Computed values

[DFT (r2SCAN)] low-density non-crystalline InGaZnO4 (mass density 5.53 g/cm³), O atom (bonded to 1 In, 1 Ga and 1 Zn; 3.28 Å from the defect) at an O vacancy holding two H (charge +2; as one H on metal and a hydroxyl; the missing O was bonded to 3 In and 1 Ga; nearest metals Ga at 1.9 Å, In at 2.3 Å, In at 2.4 Å, In at 2.6 Å and In at 3.5 Å) (remark: not checked against measurements; a learned potential made the glass; includes a lasting rearrangement of the glass; without the cell's charged background, about 0.2 eV higher per unit of positive charge; with the core hole its sign may differ): O 1s binding energy shift in the initial-state approximation, relative to the O mean in the pristine film = -0.15 eV, ΔEB(O 1s, initial state) with respect to the same site in the defect-free cell = 0.05 eV